According to DD-PBE0 on HSE06 geometries, a zirconium interstitial (Zr_i) in Si-I (charge +1, spin 3/2, about Td symmetry, nucleus: Si with 4 Si at 2.32 to 2.35 Å, 4.84 Å from the atom with the most spin, mean of 4 alike) has a net spin on the atom (in its Voronoi cell) of 0.018 electrons.